Simulation summary

CaYPd2 (space group P4/mmm)
functional: PBEsol
lowest optical phonon at the zone centre (negative if imaginary): 89.96 cm⁻¹

TiMnGa (space group I4mm)
functional: HSE06
lowest optical phonon at the zone centre (negative if imaginary): 191.9 cm⁻¹

Hg₃CdO₄ (space group Pm, #6), +2% biaxial strain parallel to (010)
functional: r²SCAN+D3(BJ)
remark: doubtful
lowest optical phonon at the zone centre (negative if imaginary): 43.84 cm⁻¹

BeTe (space group P42/mnm), +2% uniaxial strain along [110], other dimensions held
functional: r²SCAN+D4
lowest optical phonon at the zone centre (negative if imaginary): 27.14 cm⁻¹
mean electronic relative permittivity: 6.516
long-wavelength refractive index (mean over directions): 2.553
experimental value: unstrained BeTe (F-43m): refractive index = 2.65 (at 589 nm); unstrained BeTe (zinc blende, F-43m): electronic permittivity = 7 (298 K, infrared reflection)

PdLi₂H₆ (space group Fm-3m, #225)
functional: r2SCAN
lowest optical phonon at the zone centre (negative if imaginary): 22.24 cm⁻¹
mean electronic relative permittivity: 4.243
long-wavelength refractive index (mean over directions): 2.060
birefringence (extraordinary less ordinary index): 0.000

kotulskite (PdTe) (space group P6₃/mmc, #194)
functional: PET-OMat-S (machine-learned potential)
lowest optical phonon at the zone centre (negative if imaginary): 68.46 cm⁻¹

BaHfBi2 (space group R-3m)
functional: PET-OMat-S (machine-learned potential)
lowest optical phonon at the zone centre (negative if imaginary): 70.19 cm⁻¹

CdMg₂CaO₄ (space group Cmmm, #65), -3% biaxial strain parallel to (001)
functional: r2SCAN
remark: doubtful: two programs disagree under PBEsol
lowest optical phonon at the zone centre (negative if imaginary): 127.8 cm⁻¹